First-principles data

Cs2BaHgSb2 in #26, temperature: 200; Boltzmann equation in PET-OMAD, on a structure that the potential relaxed and DFT didn't; mean LTC at 200 K (phonon Boltzmann equation, machine-learned force field) 0.56 W m⁻¹ K⁻¹; largest eigenvalue of the κl tensor at 200 K (MLIP + BTE) 0.79 W m⁻¹ K⁻¹; min. principal κL (200 K, BTE, MLIP) 0.41 W m⁻¹ K⁻¹; lattice thermal conductivity anisotropy ratio κ_max/κ_min at 200 K (BTE, machine-learned potential) 1.94; average isotopically pure lattice thermal conductivity at 200 K (BTE, machine-learning potential) 0.56 W m⁻¹ K⁻¹; average phonon linewidth as a percentage of frequency at 200 K from a BTE calculation with a machine learning potential (MLP) 2.9 %